Computed values

Task: estimate the TPSS result for ordered Hf1.5Ti0.5NbN3 (space group No. 12) (-1.5% uniaxial strain along [001]).
Answer: average DOS within approximately ±0.4 eV of the Fermi level 0.352 states/eV per atom

Task: estimate the rev-vdW-DF2 result for InB2N2Sb (space group No. 156) (at 6 GPa).
Answer: volume per atom 11.6 Å³ per atom